* wolframite-type manganese molybdate, substitutional iron on the manganese site, 1 in 4: DFT-r2SCAN (remark: not the ground state) total spin moment per cell 19 Bohr magnetons, maximum local spin moment 4.279 Bohr magnetons